Calculations on Si₃N₄ (I4̄3d) (fixed Ge₃N₄ cell) with PET-OMat-S+D3(BJ) (machine-learned potential) yield a bulk modulus K of 117 GPa. Measurements on unstrained Si3N4 (phase not stated) find a bulk modulus of 235 GPa (ceramic).